low-cristobalite SiO2 (101) facet terminated by single silanols at 4.9/nm², C atom (in C9H23HfN2O; bonded to 3 H and C; one of 4 alike) of the adsorbed product of the step O-Hf(NEtMe)3* + iPrOH → O-Hf(NEtMe)2(OiPr)* + HNEtMe (earlier: Hf(NEtMe)4 binds at O-H and loses NEtMe as HNEtMe), coverage 0.61 per nm² by r2SCAN+rVV10 (remark: the product may have lower forms) → bonded C–H distance 1.09 Å, bond length d(C-C) 1.52 Å, height relative to the topmost heavy atom of the surface before adsorption 1.6 Å